First-principles data

We ran transition-state theory on rev-vdW-DF2//r²SCAN+rVV10 on the reaction Hf(OtBu)4 → Hf(OtBu)3* + OtBu* (Hf(OtBu)4 = tetrakis(tert-butoxo)hafnium) on amorphous Al2O3 with 7.2 OH per nm² (2.22 nm² cell, gas at 10 Pa) (remark: this method missed its lab check on sticking probabilities; includes a surface proton's move; one patch of a glass that a learned potential made; the saddle may be that of another motion; the slab has a lower form; with estimated vibrations) and found that its log10 of the forward rate constant from the adsorbed state (s⁻¹) at 250 °C is 5.5.
When the reaction [C11H19O2]* + Hf(NMe2)4 → NMe2* + [C11H19O2]Hf(NMe2)3 (Hf(NMe2)4 = tetrakis(dimethylamido)hafnium) at a full inhibitor layer of 2,2,6,6-tetramethyl-3,5-heptanedione (enol) (bound by Hthd + NH2* → C11H19O2* + NH3; 1.7 per nm²), less one molecule per cell, on a-Si₃N₄ with an areal density of 4.3 per nm² for NH₂ and 4.3 per nm² for NH (1.16 nm² cell, gas at 10 Pa) is calculated with transition-state theory on rev-vdW-DF2//r²SCAN+rVV10 (remark: not checked against measurements; from a constrained structure, not a true saddle; its edge-sharing tetrahedra may be unusually reactive; one patch of a glass that a learned potential made; other bonds change too; the reference layer relaxed to a lower form; the slab has a lower form; with estimated vibrations), the log10 of the forward rate constant from the adsorbed state (s⁻¹) at 250 °C is -40.8.
We ran transition-state theory on optB88-vdW//r²SCAN+rVV10 on the reaction O-H* + HfCl4 → O-HfCl3* + HCl at a full inhibitor layer of 1,2,4-triazole (bound by triazole + OH* → C2H2N3* + H2O; 3.4 per nm²) on amorphous SiO₂ surface bearing 4.1 OH groups per nm² (1.45 nm² cell, gas at 10 Pa) (remark: not checked against measurements; one patch of a glass that a learned potential made; the slab has a lower form; with estimated vibrations) and found that its log10 of the forward rate constant from the adsorbed state (s⁻¹) at 250 °C is -9.8.
When the reaction [C6H6N]* + Ru(tmm)(CO)3 → [C6H6N]Ru(tmm)(CO)2* + CO (Ru(tmm)(CO)3 = tricarbonyl(trimethylenemethane)ruthenium) at a full inhibitor layer of aniline (bound by aniline + OH* → C6H6N* + H2O; 4.2 per nm²), less one molecule per cell, on amorphous HfO₂ surface bearing 6.7 OH groups per nm² (1.19 nm² cell, gas at 10 Pa) is calculated with transition-state theory on optB88-vdW//r²SCAN+rVV10 (remark: not checked against measurements; from a constrained structure, not a true saddle; one patch of a glass that a learned potential made; with estimated vibrations), the log10 of the forward rate constant from the adsorbed state (s⁻¹) at 250 °C is -9.2.